DFT results

formula  space group  theory  formation energy [eV per atom]  measured
In2S3  C2/m  PET-OMAD-S (machine-learned potential)  -0.57  In2S3 (I41/amd): formation enthalpy = -356 kJ/mol, or -0.738 eV/atom